Simulation summary

1. α-cristobalite SiO2(101) surface with 4.9 single silanol groups per nm², band of the Si-O stretch of OH bonded to Si (mixed with the motion of the slab's own bonds; the higher in wavenumber of 2 such; one mode per cell) at the reacting site after the step O-SiH3* + H2O → O-SiH2(OH)* + H2 (earlier: SiH3(NiPr2) binds at O-H and loses NiPr2 as HNiPr2), cell covering 1.6 square nanometres: r²SCAN+rVV10 (remark: not checked against measurements; the product may have lower forms) out-of-plane IR intensity per cell 130 km/mol
2. Si(001)-(2×1) slab with the remaining surface sites passivated by hydrogen, band of the bend of CH bonded to C and Si (the 2nd highest in wavenumber of 3 such; one mode per cell) at the reacting site after the step C2H2(g) → C2H2* (at the two atoms of one dimer (bare Si and bare Si)), cell covering 2.4 square nanometres: r²SCAN+rVV10 (remark: not checked against measurements; this method's intensities are noisy on Si and Ge, and weak ones by twofold or more; the product may have lower forms) out-of-plane IR intensity per cell 1.1 km/mol